PBEsol run on C15 LuRh2, Ru at the Rh position (RuRh), on 1 of 16 sublattice sites finished: energy of substitution = 0.67 eV
HSE06 run on cubic AlNiRuTi (space group F-43m, No. 216), Mn at the Ni position (MnNi), on 1 of 8 sublattice sites finished: energy of substitution = 0.81 eV